With revTPSS, we obtain for tetragonal LaIrGe in I4$_1$md, No. 109 a mean density of states in a window of roughly ±0.2 eV centred on E$_F$ of 0.514 states/eV per atom.
With OFR2, we obtain for rhombohedral In$_2$BiSe in R$\bar{3}$m, No. 166 a mean density of states in a window of roughly ±0.2 eV centred on E$_F$ of 0.383 states/eV per atom and an average Fermi velocity of 8.901 10⁵ m/s.
Calculations on hexagonal Zr$_3$Ti$_3$Ge$_2$As in P$\bar{6}$2m, No. 189 ((0001)-plane biaxial strain: -1%) with HSE06 yield a computed VBM–CBM gap of 0.0 eV.
With HISS+SOC, we obtain for tetragonal Cu$_4$TiTe$_4$ in I$\bar{4}$2m, No. 121 (-0.75% [110] uniaxial strain) a computed VBM–CBM gap of 1.5 eV.
With PBEsol, we obtain for rhombohedral Mg$_3$Ta$_2$O$_8$ in R$\bar{3}$m, No. 166 (remark: without LO-TO splitting) an ω$_{max}$(Γ) of 869 1/cm.
With PBEsol, we obtain for monoclinic KAgZn$_3$O$_4$ in Cm, No. 8 ((010)-plane biaxial strain: +0.8%) a total energy per atom referenced to zero strain of 0.800 meV atom⁻¹ and an average in-plane stress (tensile positive) of 1.196 GPa.
Calculations on tetragonal CaTiPt$_2$Al in I$\bar{4}$m2, No. 119 with HSE06 yield a mean density of states in a window of roughly ±0.2 eV centred on E$_F$ of 0.625 states/eV per atom.
With HSE06, we obtain for Au8OF6 in R-3 an average volume per atom of 17 Å³ per atom.
Calculations on orthorhombic RbCN in Pmmn, No. 59 with PBEsol yield an effective mass of electrons of 1.16 m0.
With PBEsol, we obtain for orthorhombic AlBNP in Pmc2$_1$, No. 26 ((001)-plane biaxial strain: +3%) an average volume per atom of 12 Å³ per atom.
With PBEsol, we obtain for tetragonal In$_4$BiSb$_3$ in I4mm, No. 107 (pressurized to 2 GPa) an average volume per atom of 27 Å³ per atom.
Calculations on hexagonal Sc$_4$InN$_2$S in P$\bar{6}$m2, No. 187 (in the Sc$_4$InC$_2$S lattice) with LDA yield a mean density of states in a window of roughly ±0.2 eV centred on E$_F$ of 0.500 states/eV per atom.
With LDA, we obtain for calcite-type GaBO$_3$ in R$\bar{3}$c, No. 167 (+1.6% [0001] uniaxial strain) a total energy per atom referenced to zero strain of 1.577 meV atom⁻¹ and an axial stress under uniaxial loading (tensile positive) of 3.769 GPa.
With r2SCAN, we obtain for TiRu3O8 in Immm a mean density of states in a window of roughly ±0.4 eV centred on E$_F$ of 0.594 states/eV per atom.
Calculations on MgHgSn2As3P in P1 with MACE-MPA-0 (machine-learned potential) yield a ΔH$_f$ of -0.1 eV per atom.
Calculations on Cu2InAlTe2Se2 in P1 with HSE06 yield a ρ$_{calc}$ of 5.418 g/cm³, an average distance from each atom to its closest neighbor of 2.500 Å, a cell parameter a of 5.942 Å, a unit-cell parameter b of 5.949 Å, a c-axis lattice parameter of 7.217 Å and a mean distance d$_{avg}$ of the 4 nearest atoms from the Al site of 2.525 Å.
Calculations on rhombohedral VNbC in R3m, No. 160 with SCAN yield a mean density of states in a window of roughly ±0.2 eV centred on E$_F$ of 0.812 states/eV per atom and an average Fermi velocity of 2.677 10⁵ m/s.
With r2SCAN, we obtain for monoclinic SrOF in C2/m, No. 12 (in the CaOF lattice) a computed VBM–CBM gap of 4.5 eV.
Calculations on trigonal Nb$_2$TiSiC$_4$ in P3m1, No. 156 with LDA+SOC yield a mean density of states in a window of roughly ±0.2 eV centred on E$_F$ of 0.489 states/eV per atom.
Calculations on monoclinic ZnSn in C2/m, No. 12 with r2SCAN yield an average volume per atom of 22 Å³ per atom.
With sX-LDA, we obtain for tetragonal ordered BeSe$_{0.4}$Te$_{0.6}$ in I$\bar{4}$m2, No. 119 (pressurized to 3 GPa) a computed VBM–CBM gap of 2.1 eV.
With MACE-MPA-0 (machine-learned potential), we obtain for cubic Cs$_6$OTe$_2$ in Fm$\bar{3}$m, No. 225 an average volume per atom of 44 Å³ per atom.
Calculations on trigonal Zn$_2$Al in P$\bar{3}$m1, No. 164 with r2SCAN yield a Drude plasma energy ħω_p averaged over directions of 9.248 eV, an intraband plasma energy for polarisation parallel to the basal plane of 9.886 eV, a ħω_p,c of 7.818 eV and a product of resistivity and electron mean free path in the ab plane of 7.646 10⁻¹⁶ Ω m².
Calculations on SrHg3Ga in I4mm with MACE-MPA-0 (machine-learned potential) yield an average volume per atom of 27 Å³ per atom.